Simulation summary

amorphous HfO2 with 6.7 F/nm², top Hf atom (originally bonded to 5 F and 1 O), periodic surface cell, 1.19 nm² in area
functional: r2SCAN+rVV10
remark: one patch of a glass that a learned potential made; the surface is metastable, as it has a lower form
QTAIM charge of the Hf atom: 2.81 e
minimum bond length of the Hf atom to the surface: 1.96 angstrom